crystal  space group  system  functional  result
Cu2P2Th  #164  temperature: 300  r2SCAN  4ph scattering rate Γ_4ph normalised by the total rate for heat-carrying modes at 300 K (BTE with r2SCAN force constants) 34 %; mean free path above which phonons carry half of the heat at 300 K (Boltzmann transport, r²SCAN) 43.7 nm
NaS5ScZn3  #160  temperature: 300  r2SCAN  4ph scattering rate Γ_4ph normalised by the total rate for heat-carrying modes at 300 K (BTE with r2SCAN force constants) 10 %; mean free path above which phonons carry half of the heat at 300 K (Boltzmann transport, r²SCAN) 27.0 nm
tetragonal thallium monoselenide  -  temperature: 300  r2SCAN+rVV10  4ph scattering rate Γ_4ph normalised by the total rate for heat-carrying modes at 300 K (BTE with r2SCAN force constants) 33 %; mean free path above which phonons carry half of the heat at 300 K (Boltzmann transport, r²SCAN) 3.7 nm
Th2N2ClF  P4/nmm  temperature: 300  r2SCAN  4ph scattering rate Γ_4ph normalised by the total rate for heat-carrying modes at 300 K (BTE with r2SCAN force constants) 7 %; mean free path above which phonons carry half of the heat at 300 K (Boltzmann transport, r²SCAN) 8.7 nm
Au2CdO4  #88  temperature: 300  r2SCAN  4ph scattering rate Γ_4ph normalised by the total rate for heat-carrying modes at 300 K (BTE with r2SCAN force constants) 12 %; mean free path above which phonons carry half of the heat at 300 K (Boltzmann transport, r²SCAN) 34.3 nm
KO6SbTe  #149  temperature: 300  r2SCAN  4ph scattering rate Γ_4ph normalised by the total rate for heat-carrying modes at 300 K (BTE with r2SCAN force constants) 10 %; mean free path above which phonons carry half of the heat at 300 K (Boltzmann transport, r²SCAN) 33.2 nm
LuO6Sc2Y  #26  temperature: 300  r2SCAN  4ph scattering rate Γ_4ph normalised by the total rate for heat-carrying modes at 300 K (BTE with r2SCAN force constants) 17 %; mean free path above which phonons carry half of the heat at 300 K (Boltzmann transport, r²SCAN) 10.0 nm
half-Heusler AsCoTi  #216  temperature: 300  r2SCAN  4ph scattering rate Γ_4ph normalised by the total rate for heat-carrying modes at 300 K (BTE with r2SCAN force constants) 6 %; mean free path above which phonons carry half of the heat at 300 K (Boltzmann transport, r²SCAN) 53.0 nm
polar orthorhombic zirconium dioxide  -  temperature: 300  r2SCAN  4ph scattering rate Γ_4ph normalised by the total rate for heat-carrying modes at 300 K (BTE with r2SCAN force constants) 3 %; mean free path above which phonons carry half of the heat at 300 K (Boltzmann transport, r²SCAN) 33.3 nm
Na2ZnO2  P21/c  -  r2SCAN  4ph scattering rate Γ_4ph normalised by the total rate for heat-carrying modes at 300 K (BTE with r2SCAN force constants) 11 %
half-Heusler AsIrTi  #216  temperature: 300  r2SCAN  4ph scattering rate Γ_4ph normalised by the total rate for heat-carrying modes at 300 K (BTE with r2SCAN force constants) 3 %; mean free path above which phonons carry half of the heat at 300 K (Boltzmann transport, r²SCAN) 84.3 nm
TiPN3  C2/c  temperature: 300, grain: 20  r2SCAN  4ph scattering rate Γ_4ph normalised by the total rate for heat-carrying modes at 300 K (BTE with r2SCAN force constants) 3 %; mean free path above which phonons carry half of the heat at 300 K (Boltzmann transport, r²SCAN) 114.5 nm
CsIn3Ga2Te8  C2/m  temperature: 300  r2SCAN+rVV10  4ph scattering rate Γ_4ph normalised by the total rate for heat-carrying modes at 300 K (BTE with r2SCAN force constants) 16 %; mean free path above which phonons carry half of the heat at 300 K (Boltzmann transport, r²SCAN) 4.8 nm
AsBe2Li2P  #129  temperature: 300  r2SCAN  4ph scattering rate Γ_4ph normalised by the total rate for heat-carrying modes at 300 K (BTE with r2SCAN force constants) 10 %; mean free path above which phonons carry half of the heat at 300 K (Boltzmann transport, r²SCAN) 14.4 nm
IrPS  #29  temperature: 300  r2SCAN  4ph scattering rate Γ_4ph normalised by the total rate for heat-carrying modes at 300 K (BTE with r2SCAN force constants) 2 %; mean free path above which phonons carry half of the heat at 300 K (Boltzmann transport, r²SCAN) 264.5 nm
RbIrS2  R-3m  temperature: 300  r2SCAN  4ph scattering rate Γ_4ph normalised by the total rate for heat-carrying modes at 300 K (BTE with r2SCAN force constants) 22 %; mean free path above which phonons carry half of the heat at 300 K (Boltzmann transport, r²SCAN) 33.8 nm